Calculated properties

According to rev-vdW-DF2, the reaction CH3CH* + O* → CH3C* + OH* on Mo(321) (remark: this method missed its lab check) has an activation barrier from the separately adsorbed reactants of 0.98 eV.